formula; space group; case; functional; remark; result
clean (100) surface of MgO; -; one impact of a neutral 25 eV Ar atom, incident along the normal, on a line that passes 0.62 Å from O at the top and 1.48 Å from Mg at the top, slab at 0 K; r2SCAN molecular dynamics; "the total energy wasn't well conserved; one trajectory, not a mean"; "kinetic energy of the atoms that stay (at the run's end, after 233 fs) 6.41 eV; gain in potential energy (at the run's end, after 233 fs) 7.90 eV; energy carried off by the damping that stands for the surrounding solid (at the run's end, after 233 fs) 5.11 eV"
polar Pca2₁ phase of ZrO2 with 3.12 cat.% Ge and 3.12 cat.% Sn; -; fully relaxed, one Zr30GeSnO64 SQS, uniform shift-across (SA) switching path through Pbcm, O passing through the cation planes; HSE06 on r2SCAN+rVV10 geometries; not checked against measurements; switching barrier 173.2 meV per formula unit
single Cs atom on Se-deficient freestanding monolayer 1T-HfSe2, one Se atom removed from the top surface; -; -; rev-vdW-DF2 on r2SCAN+rVV10 geometries; the same calculation in r2SCAN+rVV10 missed its lab check; "binding energy (at its deepest site, against the free atom, positive if bound) 2.52 eV; energy relative to an adatom on the pristine sheet (at its deepest site) 0.18 eV"
am-Ga2O3; -; "Ga atom (bonded to 4 O; 3.33 Å from the defect) at an O vacancy holding two H (charge 0; as two H on metals; the missing O was bonded to 3 Ga; nearest metals Ga at 1.8 Å, Ga at 1.9 Å, Ga at 2.0 Å, Ga at 2.8 Å and Ga at 3.2 Å)"; DFT (r2SCAN); "not checked against measurements; a learned potential made the glass; with the core hole its sign may differ"; "initial-state Ga 1s binding-energy shift (relative to its element's mean in the defect-free film) -0.28 eV; initial-state Ga 1s binding-energy shift (relative to the same atom without the defect) -0.02 eV"
BP (F-43m) with Se on 3.12% of the P sites (1.3×10²¹ cm⁻³); -; periodic array of neutral dopants, at the undoped r2SCAN lattice, no spin-orbit coupling; TASK on r2SCAN geometries; not checked against measurements; "shift of the valence band edge on doping (aligned at the host's cores) -0.079 eV; spectral weight kept by the valence band edge 99 %; share of the valence band edge on Se 1.5 %; shift of the conduction band edge on doping (aligned at the host's cores) -0.091 eV; spectral weight kept by the conduction band edge 99 %; share of the conduction band edge on Se 3.2 %"
RhSi; #62; I at a vacancy trap on the Rh sublattice, I with 5 Rh and 5 Si neighbors, one Si leaving its site to form the antisite Si_Rh, incl. vacancy formation, μ_I from I2(g), μ_Rh from pure Rh; r2SCAN+rVV10 on rescaled r2SCAN geometries; not checked against measurements; "solution energy (without zero-point energy) 6.00 eV; solution energy (with zero-point energy from r2SCAN) 6.02 eV"
cyclo[CCHCHCHCH] adsorbed on Al-terminated Ni2Al3(10-11); -; -; rev-vdW-DF2; -; "net Bader charge on the adsorbate -1.48 e; work function change on adsorption (one adsorbate per 1.21 nm²) 0.02 eV; highest harmonic wavenumber of the adsorbate 3127 cm-1"
bare amorphous InGaZnO4; -; band of the antisymmetric Zn-O stretch of O bonded to Al and two Zn (one mode per cell) at the reacting site after the step AlMe2* → AlMe* + Me* (earlier: AlMe3 monomer dissociates at its bond to Me), 1.2 nm² cell; r2SCAN+rVV10; "not checked against measurements; one small patch, and a learned potential made the glass; the product may have lower forms"; infrared intensity (per cell, field normal to the surface) 2.2 km/mol
amorphous mixed oxide of indium, gallium and zinc in the atomic proportions 3:2:1; -; "O atom (neighbours Ga at 1.91 Å (which has 3 O), Ga at 2.06 Å (6 O), In at 2.16 Å (4 O), In at 2.29 Å (6 O); 3.27 Å from the defect) at an O vacancy holding one H (charge -1; as H on metal; the missing O was bonded to 1 In, 2 Ga and 1 Zn; nearest metals Ga at 1.8 Å, In at 1.9 Å, Ga at 2.3 Å, Zn at 2.3 Å and Ga at 3.5 Å)"; r2SCAN ΔSCF; "not checked against measurements; a learned potential made the glass; metals trap two of the electrons, and in HSE06 such forms are almost never as stable as charge +1; without the cell's charged background, about 0.2 eV higher per unit of positive charge"; core-level O 1s binding-energy shift (relative to its element's mean in the defect-free film) 0.11 eV
In2O3 in non-crystalline form; -; reaction In-O + H2 → In-H + H-O of one molecule with one In-O bond, one representative bond of length 2.11 Å between the attacked In (bound to 5 O) and the departing O (bound to 4 In, at 99°, 117° and 126° to the bond); PBE0-D3(BJ) on r2SCAN+rVV10 geometries; "a learned potential made the glass; reducing the cations instead may be far more favourable"; "theoretical gap of the cell at Γ (at the transition state) 2.64 eV; theoretical gap of the cell at Γ (in the product) 2.89 eV"
pristine Rh(111); -; "surface Rh atom (bonded to 9 Rh, and to 2 C of the adsorbate; 0.2 Å above the adsorbate-free surface's top heavy atom; one of 2 alike) beside intact adsorbed Ru(EtCp)2, surface coverage 1.01 nm⁻²"; r2SCAN+rVV10; partly dissociated, with a bond stretched by over 18%; "shortest bond length Rh-Rh 2.68 Å; longest bond length Rh-Rh 2.81 Å; shortest bond length Rh-C (to the adsorbate) 2.15 Å; longest bond length Rh-C (to the adsorbate) 2.19 Å"
reaction N2H4* → 2 NH2* on Mo(321) precovered with 1.2 PhEt per nm²; -; 1.67 nm² cell, PhEt: ethylbenzene; harmonic transition-state theory on r2SCAN+rVV10//rev-vdW-DF2; "the same calculation in rev-vdW-DF2 missed its lab check on clean surfaces' barriers; any barrier to entering the layer is left out"; log10 of the reaction probability per collision from the gas (300 °C, if the layer doesn't block it) 0.0